First-principles data

When a Ga dangling bond (backed by three As) near the interface of HfO2 on GaAs(110) (0.9 Å into the GaAs from interface 2, the lower (110) face of GaAs against HfO2) is calculated with TASK (remark: one site in one model; shallow levels aren't counted), the stable defect charge at EF − EV = 0, with EV that of GaAs is 1 e and the equilibrium charge state with EF at the conduction band edge of GaAs is -1 e. We ran TASK on a near-interfacial As DB backed by one Al and two Ga in the Al2O3/GaAs(001) heterostructure (As-terminated substrate) (within GaAs at 1.0 Å from interface 2, formed by Al2O3 and the lower GaAs(001) surface terminated by arsenic) (remark: one site in one model; shallow levels aren't counted) and found that its stable defect charge at EF − EV = 0, with EV that of GaAs is 1 e and its equilibrium charge state with EF at the conduction band edge of GaAs is -1 e.